We ran r2SCAN meta-GGA on Ac2MgMnS6 in No. 14 and found that its site moments (Mn) is 3.08 μB.

We ran r2SCAN+U+rVV10 on (NH4)2Co[B6O7(OH)6]2·4H2O in P-1 and found that its site moments (Co) is 2.64 μB.

When LaCo2Ni3 in No. 51 is calculated with r2SCAN meta-GGA, the site moments (La) is -0.16 μB and the site moments (Co) is 1.74 μB.

We ran r2SCAN meta-GGA on CeMnNi4 in No. 216 and found that its site moments (Ce) is -0.41 μB, its site moments (Mn) is 4.12 μB and its site moments (Ni) is 0.41 μB.